Computed values

According to GGA-PBE, cubic titanium arsenide (No. 225) has an energy of formation of -0.83 eV per atom. Experiment gives TiAs (P63/mmc) a formation enthalpy of -149.7 kJ/mol.
According to r2SCAN meta-GGA, orthorhombic SrPtIn2 (No. 63) has an energy of formation of -0.80 eV per atom.